RPBE//rev-vdW-DF2 gives SiH3 on the Ni-terminated (100) surface of δ-Ni2Si (axes b < a < c) bearing 2.9 CH2CHCH2 species per nm² (slab area 1.05 × 10⁻¹⁴ cm² per cell) (remark: the same calculation in rev-vdW-DF2 missed its lab check on clean surfaces; the layer rearranges into a higher form than its reference, and a lower one may exist) a formation energy w.r.t. SiH4(g) + H2(g) of -0.36 eV and a coverage-induced change in adsorption energy from the clean surface (positive if weaker) of 0.94 eV. HSE06 predicts that interstitial H near the β-Ga2O3(-201)/a-Al2O3 interface (4.2 Å into the amorphous Al2O3 from interface 2, bonded to 1 O at charge +1, bonded to 2 Al at charge -1, Fermi level at the VBM of β-Ga2O3, against H2 molecules) (remark: one site in one model; not checked against measurements) has a defect formation energy in charge state +1 of -4.02 eV and a defect formation energy in charge state 0 of 2.45 eV. RPBE//rev-vdW-DF2 gives c-C(CH3)(SiCl2)CHCHCHCH adsorbed on HfSi(210) with Si termination (cell axes b < c < a) (remark: the same calculation in rev-vdW-DF2 missed its lab check) a ΔE_f [CH4(g)/SiH4(g)/HCl(g)/H2(g) reference] of 5.67 eV. optB88-vdW//rev-vdW-DF2 predicts that SiH2CH3 adsorbed on Si-terminated tetragonal MoSi2(112) precovered with 4.0 N(CH3)2 per nm² (slab area 1.24 × 10⁻¹⁴ cm² per cell) (remark: the same calculation in rev-vdW-DF2 missed its lab check on clean surfaces) has a formation energy taking CH4(g), SiH4(g) and H2(g) as reference states of -0.13 eV and a coverage-induced change in adsorption energy from the clean surface (positive if weaker) of 0.53 eV. r2SCAN+rVV10//rev-vdW-DF2 predicts that cyclo[CCHCHCHCH] adsorbed on Al-terminated RuAl(100) precovered with 3.7 I per nm² (slab area 1.07 × 10⁻¹⁴ cm² per cell) (remark: the same calculation in rev-vdW-DF2 missed its lab check on clean surfaces) has a formation energy w.r.t. CH4(g) + H2(g) of 6.46 eV and a coverage-induced change in adsorption energy from the clean surface (positive if weaker) of 0.23 eV. rev-vdW-DF2 gives SiH3SiH2_ad on the Si-terminated (112) facet of tetragonal WSi2 in the presence of 14.5 preadsorbed silicon atoms per nm² (slab area 1.24 × 10⁻¹⁴ cm² per cell) (remark: this method missed its lab check on clean surfaces; an adsorbed state may be short-lived; the search may have missed a lower arrangement of the layer) a formation energy w.r.t. SiH4(g) + H2(g) of -1.01 eV and a coverage-induced change in adsorption energy from the clean surface (positive if weaker) of -0.05 eV. rev-vdW-DF2 gives the Mo(NH3)P(PF3)2 adsorbate on the mixed molybdenum/nitrogen termination of beta-Mo2N(001) (remark: this method missed its lab check) an E_f [Mo(s)/HF(g)/PH3(g)/NH3(g)/H2(g) references] of -8.14 eV. r2SCAN+rVV10//rev-vdW-DF2 gives SiH2CH3 on the Co/Si-terminated (100) surface of CoSi at an initial PF3 coverage of 4.3 nm⁻² (slab area 1.17 × 10⁻¹⁴ cm² per cell) (remark: the same calculation in rev-vdW-DF2 missed its lab check on clean surfaces; the slab's lower magnetic state isn't used) a formation energy taking CH4(g), SiH4(g) and H2(g) as reference states of -0.72 eV and a coverage-induced change in adsorption energy from the clean surface (positive if weaker) of 0.53 eV. HSE06 predicts that N on O's site near the interface of amorphous Al2O3 on amorphous InGaZnO4 (1.4 Å into the amorphous Al2O3 from interface 2, at a site bonded to 3 Al, Fermi level at the VBM of amorphous InGaZnO4, against N2 molecules and O2 molecules) (remark: one site in one model; includes a wider rearrangement of the stack; not converged with the cell's size; not checked against measurements) has a defect formation energy in charge state +3 of 1.50 eV. RPBE//rev-vdW-DF2 gives SiH3SiH2 adsorbed on Ni/Si-terminated NiSi(111) precovered with 1.9 Me-amd per nm² (1.54 nm² cell, Me-amd: N,N'-dimethylacetamidinate) (remark: the same calculation in rev-vdW-DF2 missed its lab check on clean surfaces; the layer rearranges into a higher form than its reference, and a lower one may exist; the search may have missed a lower arrangement of the layer) a formation energy w.r.t. SiH4(g) + H2(g) of -0.53 eV. r2SCAN+rVV10//rev-vdW-DF2 predicts that CHOH* on C2H5-precovered Ru(0001), 4.9 C2H5 nm⁻² (slab area 1.02 × 10⁻¹⁴ cm² per cell) (remark: the same calculation in rev-vdW-DF2 missed its lab check on clean surfaces; the layer rearranges into a higher form than its reference, and a lower one may exist; an adsorbed state may be short-lived; the layer has a lower arrangement that the search missed; the search may have missed a lower arrangement of the layer) has a formation energy taking CH4(g), H2O(g) and H2(g) as reference states of 1.69 eV and a coverage-induced change in adsorption energy from the clean surface (positive if weaker) of 0.50 eV. r2SCAN gives a neutral single vacancy (V_Au) in Au (gold) [Fm-3m] (remark: not checked against measurements) an energy of formation of 0.43 eV.